Simulation summary

SrLa11 (P6/mmm) by DFT-r2SCAN → bulk modulus K 22 GPa
LiPbP3O9 (P-1) by DFT-r2SCAN → bulk modulus K 48 GPa
hexagonal RbNiF3 (P63/mmc) by r²SCAN+U → bulk modulus K 68 GPa
Zr6PtZn intermetallic (I4/mmm) by DFT-r2SCAN → bulk modulus K 113 GPa
Ni3P2Se8 (P-3m1) by r²SCAN+rVV10 → bulk modulus K 21 GPa
MgRh2Ga5 intermetallic (Immm) by DFT-r2SCAN → bulk modulus K 93 GPa
C14H14Cl2CuN2O2 (P-1) by r²SCAN+rVV10 → bulk modulus K 14 GPa
MgAg6Ga2 (C2/m) by DFT-r2SCAN → bulk modulus K 90 GPa
CoNi2PtN (cobalt nickel platinum nitride) (P4/mmm) by DFT-r2SCAN → bulk modulus K 237 GPa
EuMnO3 (europium manganese oxide) (Pnma) by r²SCAN+U → bulk modulus K 177 GPa [expt.: bulk modulus = 185 GPa (orthorhombic distorted perovskite, powder, 298 K, Birch-Murnaghan fit, synchrotron high-pressure XRD)]
AgIn2Bi intermetallic (R3m) by r²SCAN+rVV10 → bulk modulus K 54 GPa
SrPtZn2Al intermetallic (Imm2) by DFT-r2SCAN → bulk modulus K 72 GPa
MgFeP2O7 (P-1) by r²SCAN+U → bulk modulus K 64 GPa
MgZrRh (Pnma) by DFT-r2SCAN → bulk modulus K 113 GPa
CaPd4Ga6 intermetallic (P-6m2) by DFT-r2SCAN → bulk modulus K 111 GPa
La4Ni2Ru intermetallic (I-42d) by DFT-r2SCAN → bulk modulus K 51 GPa
Y4Al3Sn intermetallic (Pmm2) by DFT-r2SCAN → bulk modulus K 67 GPa
Ti2NbV2B6 (titanium niobium vanadium boride) (Cmmm) by DFT-r2SCAN → bulk modulus K 262 GPa
KFePdO4 (potassium iron palladium oxide) (P2/m) by r²SCAN+U → bulk modulus K 80 GPa
Ti3NbGa2C2 (titanium niobium gallium carbide) (P3m1) by DFT-r2SCAN → bulk modulus K 162 GPa
tetragonal spinel Mn2FeO4 by r²SCAN+U → bulk modulus K 149 GPa
LaY3Sb4 (lanthanum yttrium antimonide) (Cmmm) by r²SCAN+rVV10 → bulk modulus K 63 GPa
W3CoB3 (Cmcm) by DFT-r2SCAN → bulk modulus K 361 GPa
ScNiRuSn intermetallic (F-43m) by DFT-r2SCAN → bulk modulus K 156 GPa